{"compound": "VCd3Ga3", "space_group": "R-3m", "method": "r2SCAN meta-GGA", "DOS within ~0.4 eV of EF [states/eV per atom]": 0.388, "polycrystalline shear modulus in the Voigt-Reuss-Hill approximation [GPa]": 46.91, "Young's modulus (Voigt–Reuss–Hill average) [GPa]": 119.1, "elastic tensor component C11 [GPa]": 174.6, "elastic tensor component C12 [GPa]": 58.86, "elastic tensor component C13 [GPa]": 42.66}